Co$_{12}$Ni$_3$Pd in P$\bar{6}$m2 | PBEsol | energy of formation: 0.02 eV/atom